C at the bcc W Σ19 (116)[1-10] symmetric tilt boundary, Γ = 1/0.62 atoms/nm² by RPBE (remark: only its sign in r2SCAN was checked against measurements) → free-surface minus interface segregation energy per solute atom (Rice-Wang, negative = embrittling), with the solute at its as-cleaved surface site -0.31 eV
Mn replacing Al at the coincidence heterointerface of RuAl(110) and the Si-terminated (111) face of 3C-SiC, solute coverage 1 atom per 1.64 nm², 13:20 coincidence cell, 16.1° rotation, SiC strained 0.8% and -1.3% by RPBE (remark: the same calculation in r2SCAN missed its lab check; an idealized interface, with no sites tried inside the SiC) → solute-induced change in the work of separation per solute atom in the Rice-Wang model, solute on the RuAl side after fracture (negative = embrittling) -0.04 eV